- slab model of the monoclinic ZrO2 (111) surface (P21/c, free-standing, 2 cation layers), pristine surface: HSE06 on r2SCAN+rVV10 geometries (remark: not checked against measurements; the k-mesh can miss a band edge) E_vac − E_VBM averaged over both surfaces 7.79 eV, electron affinity averaged over both surfaces 2.32 eV, calculated bandgap (counting any surface states) 5.47 eV